Calculated properties

compound	space group	case	functional	result
LaCeN2	R-3m	dilute O solute	r²SCAN	heat of solution of O on N's site -6.32 eV; heat of solution of O on N's site at saturation 0.18 eV; change of volume by one atom of O on N's site -0.5 Å³
Au6HfY	P4mm	-	r²SCAN	density 15.72 g/cm³; cohesive energy 4.44 eV/atom; states at Fermi level 0.321 per eV per atom